| compound | space group | system | theory | remark | result |
|---|---|---|---|---|---|
| cubic Al₃Sc | Pm-3m | Mg_Sc at the (111) APB, displacement vector 1/2[1-10], relative to its bulk site | r2SCAN (VASP) | not checked against measurements; the reference site may not be converged | site energy at 1.2 Å from the fault center with 11 Al and 1 Sc neighbors -0.501 eV; segregation energy at a site with 12 aluminum neighbours, 3.5 Å from the fault centre -0.158 eV; segregation energy at a site with 12 aluminum neighbours, 5.9 Å from the fault centre 0.001 eV; segregation energy at a site with 12 aluminum neighbours, 8.3 Å from the fault centre -0.038 eV |
| cubic Al | Fm-3m | solute element Cu at the (111)-oriented free surface, unreconstructed vicinal (332) surface, close-packed B-type steps (triangular microfacet), terrace width 13.1 Å, one Cu per 8.5 Å of step length, relative to Cu substituting for a surface Al atom at the terrace center | PBEsol | not checked against measurements | site energy E_site of an impurity substituting for a host Al atom in the step-edge row -0.17 eV; site energy for substitution of a top-layer Al atom at the foot of the step 0.08 eV; energy of the adatom site at the step, with the extra Al atom at its bulk chemical potential 0.08 eV; E_site (solute adatom on the terrace, μ_Al = E_bulk per atom) 1.02 eV |
| cubic Ag | Fm-3m | substitutional Si solute on the Ag site at a coherent (111) twin boundary, relative to the bulk site | RPBE on rescaled r2SCAN geometries (VASP) | not checked against measurements | segregation energy in a hexagonally stacked layer 0.0 Å from the fault centre -0.017 eV; E_site at d = 2.4 Å from the fault center (cubic layer) 0.000 eV |